Computed values

[r²SCAN] MgIn(BO3)2 [R-3, #148]: imaginary part of the interband dielectric function at 3 eV = 0.68, imaginary part of the interband dielectric function at 5 eV = 0.33
[r²SCAN+U+rVV10] KZnMnCl5 [C2/c, #15]: splitting between the top valence band and the next same-spin band = 0.00 eV
[r²SCAN+U] Tl3Fe2PaO6 [P-3m1, #164]: splitting between the top valence band and the next same-spin band = 0.00 eV
[r²SCAN] CaYPtAu [Amm2, #38]: real dielectric function ε1(633 nm) = -1.0, imaginary part of the relative permittivity at 633 nm = 8.9